formula & space group & system & theory & unit cell dimension a [angstrom] & c-axis lattice parameter [angstrom] & average distance from the impurity site to the 6 nearest atoms [angstrom] & volume change per atom [%] \\
\hline
FeCoC$_2$O$_6$ & R$\bar{3}$ & gallium at the cobalt position (Ga$_{Co}$), 1 in 4 & DFT (LDA) & 4.597 & 14.37 & 1.980 & 0.098 \\